compound	system	functional	remark	isotropic ¹⁷O hyperfine constant a_iso [MHz]	smallest-magnitude ¹⁷O A-tensor principal component [MHz]	¹⁷O HFC tensor principal value of intermediate magnitude [MHz]	oxygen-17 principal hyperfine parameter A of largest magnitude [MHz]
a-InGaZnO4 cooled at a rate of 270 × 10¹² K/s	O atom (neighbours Ga at 1.90 Å (which has 3 O), Zn at 1.97 Å (5 O), Ga at 2.02 Å (4 O), In at 2.19 Å (6 O); 3.03 Å from the defect) at an O vacancy (charge +1; the missing O was bonded to 2 In and 1 Ga; nearest metals Ga at 1.8 Å, In at 2.0 Å, In at 2.5 Å, Ga at 3.5 Å and In at 3.5 Å)	LAK on r2SCAN geometries	not checked against measurements; a learned potential made the glass; this form is never the stable one in HSE06	-49.8	-41.2	-41.5	-66.8